Simulation summary

1. BeCl4Cu2 in I-42m, #121, P = 16 GPa: HSE06 volume 15.6 Å³/atom